{"compound": "ordered Mg0.25Cd0.75Br2", "space_group": "R-3m", "method": "r2SCAN+rVV10", "effective mass of electrons [m0]": 0.31}
{"compound": "K2SrCu2Cl6", "space_group": "C2/m", "method": "r2SCAN+rVV10", "effective mass of electrons [m0]": 0.50}
{"compound": "half-Heusler ScNiSb", "space_group": "F-43m", "method": "r²SCAN", "effective mass of electrons [m0]": 0.77}
{"compound": "Cs1 F6 Hg1 Rh1", "space_group": "P312", "method": "r²SCAN", "effective mass of electrons [m0]": 1.20}